According to r²SCAN+U+rVV10, VTiInCl6 in No. 15 has an electron density-of-states effective mass of 10 m_0, an effective conduction band density of states (300 K) of 8e+20 cm^-3, a CB1–CB2 separation within the CBM spin channel of 0.00 eV, a valence-band hole effective mass of 10 m_0, a hole DOS effective mass of 7.6 m_0 and a VB effective density of states at 300 K of 5.3e+20 cm^-3.